First-principles data

Formula & Symmetry & Functional & Result \\
\hline
Nb-Fe-Ir compound Nb$_{3}$Fe$_{8}$Ir & R3m, rhombohedral & r2SCAN meta-GGA & shortest Fe–Fe distance 2.40 angstrom; d$_{NN}$(Nb–Fe) 2.76 angstrom; d$_{NN}$(Fe–Ir) 2.80 angstrom \\
zirconium niobium aluminum carbide (Zr$_{4}$Nb$_{2}$Al$_{3}$C$_{3}$) & C2/c, monoclinic & r2SCAN meta-GGA & d$_{NN}$(Nb–C) 2.18 angstrom; d$_{NN}$(Zr–C) 2.30 angstrom; shortest Al–Al distance 2.85 angstrom \\
Sr-Mg compound SrMg & Pm-3m, cubic & r2SCAN meta-GGA & d$_{NN}$(Sr–Mg) 3.64 angstrom \\
Mg2SnO4 & Pbam & r2SCAN meta-GGA & d$_{NN}$(Mg–O) 2.00 angstrom; d$_{NN}$(Sn–O) 2.06 angstrom \\
NbH$_{10}$C$_{4}$OS$_{2}$Cl$_{3}$ & P1, triclinic & r²SCAN+rVV10 & d$_{NN}$(H–C) 1.09 angstrom; d$_{NN}$(Nb–O) 1.71 angstrom; d$_{NN}$(C–S) 1.80 angstrom; d$_{NN}$(Nb–Cl) 2.35 angstrom \\
C$_{6}$H$_{6}$NNaO$_{3}$S & P2$_{1}$/c, monoclinic & r²SCAN+rVV10 & d$_{NN}$(N–H) 1.01 angstrom; d$_{NN}$(C–H) 1.08 angstrom; shortest C–C distance 1.38 angstrom; d$_{NN}$(C–N) 1.38 angstrom; d$_{NN}$(O–S) 1.46 angstrom; d$_{NN}$(Na–O) 2.27 angstrom \\
Ta-Nb-In-Sn compound Ta$_{2}$Nb$_{10}$InSn$_{3}$ & Pmmm, orthorhombic & r2SCAN meta-GGA & shortest Nb–Nb distance 2.55 angstrom; shortest Ta–Ta distance 2.68 angstrom; d$_{NN}$(Nb–Sn) 2.95 angstrom; d$_{NN}$(Ta–Sn) 2.95 angstrom; d$_{NN}$(Nb–In) 2.96 angstrom \\
MoP$_{4}$O$_{12}$ & P-1, triclinic & r²SCAN+U & d$_{NN}$(P–O) 1.45 angstrom; d$_{NN}$(Mo–O) 1.98 angstrom \\